At the PBEsol with a finer k-mesh on r2SCAN+rVV10 geometries level, a shorted capacitor of polar (Pca21) Hf0.5Zr0.5O2 (001) between W(110) electrodes (8 cation planes thick, ordered alloy, bcc W strained to fit the film, abrupt single-domain model, polarization counted from cubic fluorite, polarized from bottom to top, with one added H atom between cation planes 1 and 2 from the bottom, one per 79 Å², neutral cell) (remark: not checked against measurements) shows a raw formation energy of an added H atom with respect to H2 at 0 K of 0.73 eV.
According to spin-polarized r2SCAN+rVV10 on geometries relaxed without spin, a shorted capacitor of polar (Pca21) Hf0.5Zr0.5O2 (001) between Ti-ended TiN(111) electrodes (8 cation planes thick, ordered alloy, rock-salt TiN strained to fit the film, abrupt single-domain model, polarization counted from cubic fluorite, polarized from bottom to top, with one added H atom in the top electrode, one per 79 Å², neutral cell) (remark: not checked against measurements; the film became distorted at an interface) has a raw formation energy of an added H atom with respect to H2 at 0 K of 2.06 eV.